| crystal | system | method | remark | result |
|---|---|---|---|---|
| (101) face of alpha-cristobalite SiO2 with 2.4 O-bound trimethylsilyl groups and 2.4 OH groups per square nanometre | surface Si atom (bonded to O and 2 C, and to O of the adsorbate; 1.2 Å below the adsorbate-free surface's top heavy atom) beside reacted O2 (turned into CH3O2 (with CH3 from the slab, on Si)), surface concentration Γ = 0.61 nm⁻² | r²SCAN+rVV10 | one of several forms of this termination; other products may be lower | bond length Si-O 1.63 Å; bond length Si-C 1.85 Å; bond length Si-O (to the adsorbate) 1.68 Å |
| bare (100)-oriented silicon surface with asymmetric dimers in a primitive (2×2) pattern | Si atom (bonded to O and 3 C) of intact adsorbed SiMe3(OH), surface concentration Γ = 0.85 nm⁻² | r²SCAN+rVV10 | at best metastable, as a reacted form is lower | bond length Si-O 1.75 Å; shortest bond length Si-C 1.84 Å; longest bond length Si-C 1.85 Å; height above the adsorbate-free surface's top heavy atom 2.7 Å |